Simulation summary

| crystal | symmetry | method | ΔHf [eV/atom] |
|---|---|---|---|
| KNaPtC2 | #186 | r²SCAN | -0.1 |